crystal & space group & case & theory & remark & common logarithm of the vacancy content per matrix atom that puts half of the He in He–vacancy complexes at 100 °C & common logarithm of the vacancy content per matrix atom that puts half of the He in He–vacancy complexes at 400 °C & common logarithm of the vacancy content per matrix atom that puts half of the He in He–vacancy complexes at 800 °C \\
\hline
cubic rhodium aluminide (RhAl) & Pm3̄m & He at a vacancy trap on the Al sublattice & r2SCAN meta-GGA & not checked against measurements & -51.7 & -28.3 & -17.5 \\